Computed values

[rev-vdW-DF2] SiH2 on the silicon-terminated (021) surface of C49-phase TiSi2 (lattice parameters a < c < b) (remark: this method missed its lab check): formation energy with SiH4(g) and H2(g) as reference states = -0.58 eV
[CCSD(T)//ωB97X-D3(BJ)] gaseous CBr, name: bromomethylidyne radical (remark: not checked against measurements): ionization energy without geometry relaxation = 8.77 eV, electron affinity (vertical) = 1.13 eV, adiabatic EA = 1.45 eV, first VDE of the corresponding monoanion = 1.78 eV
[LAK on r2SCAN geometries] amorphous multicomponent oxide with In, Ga and Zn cations in a mole ratio of 1:1:4, Zn atom (bonded to 4 O; 3.45 Å from the defect) at an O vacancy (charge 0; the missing O was bonded to 2 In and 2 Zn; nearest metals In at 1.8 Å, In at 2.2 Å, Zn at 2.4 Å, Zn at 3.0 Å and Zn at 3.4 Å) (remark: such values missed their lab check; a learned potential made the glass; it may ionize in a larger cell): zinc-67 quadrupolar coupling C_Q = 9.8 MHz
[DFT (r2SCAN)] the Si adatom on Y-terminated CrB-type YSi(010), ideal cut, lowest-energy termination (remark: this method missed its lab check on pure metals' adatoms; this ideal face wouldn't be stable in equilibrium): barrier height for migration along the [001] direction = 1.50 eV, diffusion barrier E_m perpendicular to [001] = 2.59 eV
[transition-state theory on r2SCAN+rVV10] OH-terminated a-WO3 (4.1 OH/nm²) as a model for tungsten native oxide, reaction O-H* + Ru(EtCp)2 → O-Ru(EtCp)* + EtCpH (Ru(EtCp)2 = bis(ethylcyclopentadienyl)ruthenium) at a full inhibitor layer of acetic acid (bound by AcOH + OH* → C2H3O2* + H2O; 3.4 per nm²), at a gas pressure of 10 Pa, in a 1.46 nm² simulation cell (remark: not checked against measurements; from a constrained structure, not a true saddle; one patch of a glass that a learned potential made; with estimated vibrations): Arrhenius activation energy of the reaction from the adsorbed state at 250 °C = 2.98 eV, log10 of the first-order pre-exponential factor for reaction of the adsorbed species in s⁻¹ at 250 °C = 13.2, log10 of the rate constant from the adsorbed state in s⁻¹ at 250 °C = -15.5, log10 of the reverse rate constant in s⁻¹ at 250 °C = -1.4, log10 γ (γ = reaction probability per collision) at 250 °C = -26.2
[r2SCAN on PBEsol geometries] copper (Cu) (space group Fm-3m, #225), Ge solute substituting for Cu at the 60° dislocation with Burgers vector 1/2⟨110⟩, b = 1/2⟨110⟩, ξ ∥ ⟨110⟩, (111) glide plane, defect repeated periodically every 7.6 Å along the line (remark: this method missed its lab check): binding energy to the dislocation (positive = attractive) = 0.15 eV
[one-shot HSE06 on r2SCAN+rVV10 orbitals and geometries] a free-standing (112) film of 5 cation layers cut from tetragonal (P42/nmc) HfO2, indexed on a 3.6 × 3.6 × 5.2 Å cell, bare, held to its symmetry (remark: not checked against measurements; keeps its phase only while its symmetry is held): surface energy (mean of both faces) = 1.77 J m-2, energy with respect to the bulk monoclinic (P21/c) phase = 960.2 meV per cation
[r2SCAN-D4//ωB97X-D3(BJ)] electron-impact ion-pair formation from gas-phase RuO4 giving RuO3⁺ and O⁻ (remark: not checked against measurements; the double hybrid and the other functionals disagree): 0 K thermochemical threshold energy = 13.65 eV
[r2SCAN with a full core hole] amorphous-phase InGaZnO4, O atom (of a hydroxyl; neighbours Zn at 1.93 Å (which has 4 O), In at 2.08 Å (6 O); H at 0.986 Å; 0.99 Å from the defect) at interstitial H (charge +1; as a hydroxyl; nearest metals Zn at 2.5 Å, In at 2.6 Å, Ga at 3.0 Å, In at 3.0 Å and In at 3.2 Å), 1 eV broadening, energies calibrated against the measured ZnO peak (remark: not checked against measurements; a learned potential made the glass; includes a lasting rearrangement of the glass): cross-section at the top of the only O K-edge NEXAFS peak = 1.54 Mb
[HSE06 on r2SCAN+rVV10 geometries] rock-salt Al0.75Sc0.25N with 12.5% Zr substitution and 4.17% compensating cation vacancies (both per cation site), σ = 0, single SQS configuration, Al28Sc12Zr6N48 (remark: not checked against measurements): valence band top measured from that of the wurtzite phase, using anion alignment = 0.41 eV, conduction band edge position relative to the wurtzite conduction band edge, aligned at the anions = -1.65 eV
[HSE06 ΔSCF on r2SCAN geometries] amorphous oxide of Ga and Zn in the atomic ratio 1:1, O atom (neighbours Ga at 1.85 Å (which has 4 O), Ga at 1.87 Å (3 O), Zn at 1.95 Å (4 O); 1.81 Å from the defect) at an O vacancy holding one H (charge -1; as H on metal; the missing O was bonded to 2 Ga and 1 Zn; nearest metals Ga at 1.9 Å, Zn at 1.9 Å, Ga at 2.4 Å, Zn at 3.2 Å and Ga at 3.3 Å) (remark: not checked against measurements; a learned potential made the glass; metals trap two of the electrons, and in HSE06 such forms are almost never as stable as charge +1; without the cell's charged background, about 0.2 eV higher per unit of positive charge): O 1s core-level binding energy shift relative to the O average in the defect-free film = -0.33 eV
[r2SCAN-D4//PBE0-D3(BJ)] the gas-phase reaction SiH3(NsBu2) + NH3 → SiH2(NH2)(NsBu2) + H2 (remark: not checked against measurements; the barrier from the reactants' complex may be much higher): Δ‡H (one step, 298 K, from separated reactants) = 135.8 kJ/mol
[DFT-PBEsol] Mg-doped monoclinic HfO2 (P21/c) with Mg on 6.25% of cation sites and charge-compensating vacancies on 3.12% of O sites, polar-phase (111) in-plane lattice, ε_∥ = 0%, this phase in its lowest-energy epitaxial orientation, single quasirandom Hf30Mg2O62 supercell (remark: not checked against measurements; the monoclinic phase is strongly distorted): pseudocubic short-axis length = 5.049 angstrom, median of the three pseudocubic lattice parameters = 5.148 angstrom, longest pseudocubic lattice parameter = 5.347 angstrom
[harmonic transition-state theory on r2SCAN+rVV10//rev-vdW-DF2] *CH3NH2 → *CH3NH + *H over Rh(111) (remark: the same calculation in rev-vdW-DF2 missed its lab check on barriers; the slab's lower magnetic state isn't used): 200 °C forward rate constant, log10(k/s⁻¹) = 1.1, 300 °C forward rate constant, log10(k/s⁻¹) = 3.2, 400 °C forward rate constant, log10(k/s⁻¹) = 4.8, lg(k_rev/s⁻¹) at 300 °C, site-normalised, unit coverages = 2.8, log10 of the reactive sticking coefficient at 300 °C = -0.9
[DFT (r2SCAN)] Mo (space group Im-3m), Ca on Mo's site at the coherent twin boundary on (112): Bader charge on Ca at the site closest to the fault plane = 1.08 e, d_min(Ca–X) at the site nearest the fault plane, X = any neighboring atom = 2.834 angstrom, calcium Bader net charge away from the fault (bulk-like site) = 1.05 e, d_NN(Ca) far from the fault = 2.804 angstrom, ΔV_rel at a site remote from the fault plane = 6.1 Å³
[HSE06 ΔSCF on r2SCAN geometries] diamond cubic silicon, lattice vacancy complexed with substitutional Ge, charge 0, atom: Si with 4 Si at 2.36 to 3.02 Å, 2.1 Å from the defect (remark: such values missed their lab check; the ground state's spin is unsure; one k-point can split like atoms by about 0.3 eV; the frozen core may make Si's shifts 10 to 20% too large): binding-energy shift of the Si 2p photoemission peak from its position in the defect-free material = 0.14 eV
[RPBE] the (11-20) twin boundary in WC-type WC (remark: not checked against measurements): grain-boundary energy, γ_GB = 2.536 J m-2
[r2SCAN+rVV10] polar α-In2Se3-type monolayer Ga2S3 covered with a monolayer of WS2, 2×2 on √3×√3 cells, rotated by 30°, the polar layer strained to fit (remark: not checked against measurements): biaxial strain of the α-In2Se3-type Ga2S3 layer = 1.99 %, magnitude of the electrostatic potential step across a lone α-In2Se3-type Ga2S3 layer on this lattice = 1.535 V, ε_biax(WS2 layer) = 0.00 %
[RPBE] near-interfacial V_O in an amorphous Al2O3/InGa3Zn2O8 bilayer, both layers amorphous, 0.7 Å into the amorphous Al2O3 from interface 1, total charge 0, reaction: the O vacancy + H2 → 2 H on its cations (remark: one path at one site in one model; not checked against measurements): energy at the top of the minimum-energy path relative to the unreacted neutral site and isolated H2 = 1.73 eV, energy of the final state with respect to the neutral site plus free H2 = -0.19 eV
[B2GP-PLYP-D3(BJ)//ωB97X-D3(BJ)] gas-phase DEA reaction e⁻ + SeCl → Se⁻ + Cl (remark: not checked against measurements): 0 K thermochemical threshold energy = 0.68 eV
[DD-r2SCAN] alpha-gallium nitride, O in an interstitial position, M_tot = 1 μ_B at q = -1, M_tot = 0 μ_B at q = -2, metastable state at q = -1 (remark: one charge is never the lowest (negative U)): offset ΔQ of the potential energy curve minima for charge states -1 and -2 = 2.72 amu^½ Å, largest shift in atomic position between the relaxed -1 and -2 charge states = 0.24 angstrom
[DD-r2SCAN] monoclinic ZrO2 (space group P21/c), Rh on Zr's site, net spin 3 μB at charge +2 and 2 μB at charge +1 (remark: the same atoms are lower as another defect): offset ΔQ of the potential energy curve minima for charge states +2 and +1 = 2.51 amu^½ Å, largest shift in atomic position between the relaxed +2 and +1 charge states = 0.14 angstrom
[DFT (LDA)] anatase-type TiO2, (001) epitaxy on SrRuO3, misfit fully accommodated elastically, film symmetry P41212 (remark: not checked against measurements): strain energy referenced to the fully relaxed, stress-free cell = 67.8 meV per formula unit, average in-plane stress σ_avg (> 0 for tension) = 9.6 GPa, applied in-plane strain ε_∥ (biaxial, tensile > 0) = 3.26 %
[hybrid DFT (HSE06)] diamond-cubic Ge (space group Fd-3m), Se on Ge's site, net spin 0 μB at charge +2 and 1 μB at charge +1 (remark: such values missed their lab check): full width at half maximum of the emission band at 0 K for electron capture at charge +2 = 0.05 eV, luminescence band width at 0 K for capture of a hole by the defect with charge +1 = 0.05 eV
[scalar-relativistic CCSD(T)] two-atom system of uncharged Na and Mg in free space, lowest-energy state found, zero impact parameter, as a function of c.m. collision energy (remark: not checked against measurements): apsis of the collision at 1 eV = 2.293 angstrom, apsis of the collision at 3 eV = 1.868 angstrom, apsis of the collision at 10 eV = 1.353 angstrom, apsis of the collision at 30 eV = 1.043 angstrom, apsis of the collision at 100 eV = 0.789 angstrom, apsis of the collision at 300 eV = 0.541 angstrom
[PBE0-D3(BJ)//ωB97X-D3(BJ)] gas-phase dissociative ionization e⁻ + SnMe3(CH2Ph) → SnMe3⁺ + CH2Ph + 2 e⁻ (remark: not checked against measurements): 0 K thermochemical threshold energy = 8.72 eV
[DFT (r2SCAN)] 4H-silicon carbide, Cr in an interstitial position, at the global minimum of its migration energy profile (remark: not checked against measurements): relaxation volume of the defect with charge 0 = 7.7 Å³
[ωB97M-V//ωB97X-D3(BJ)] ion-pair dissociation channel e⁻ + CHF2CHF2 → CHF2⁻ + CHF2⁺ + e⁻ (gas phase), parent molecule: 1,1,2,2-tetrafluoroethane (remark: not checked against measurements): 0 K thermochemical threshold energy = 11.87 eV
[r2SCAN+rVV10] polar orthorhombic (Pca21) ZrO2 with Sn on 25% of the cation sites, σ = 0, single SQS configuration, Zr24Sn8O64: direction-averaged clamped-strain static permittivity = 25.1, static dielectric constant along the long a axis at fixed strain = 18.7, low-frequency dielectric constant along [010], clamped cell = 25.8, static dielectric constant along the polar c axis at fixed strain = 30.8
[DFT (r2SCAN)] Si segregant at the Σ11 (113)[1-10] STGB in fcc Al, energetically preferred site, 0.93 nm² of boundary area per solute atom: d_min(Si-Al) at the Si solute = 2.62 angstrom, Si solute charge from Bader analysis = -1.78 e, volume of the Voronoi polyhedron around the Si solute = 16.0 Å³
[optB88-vdW//rev-vdW-DF2] CH3C(C)C(CC)CHCHCC on Ru(0001) (remark: the same calculation in rev-vdW-DF2 missed its lab check): formation energy with CH4(g) and H2(g) as reference states = 10.66 eV
[DFT-PBEsol] sapphire (alumina), interstitial S diffusion, path: the lowest for long-range travel, charge -2 (remark: a rival form or path lies close; not checked against measurements): migration volume (positive if pressure raises the barrier) = -1.7 Å³, dE_m/dε for in-plane biaxial strain, (001) plane (ε > 0 in tension) = 65 meV/%, smallest signed change in migration barrier per unit tensile strain over all orientations, uniaxial stress along [100] = -34 meV/%, max. dE_m/dε over orientations (uniaxial stress ∥ [100], tensile ε > 0) = 110 meV/%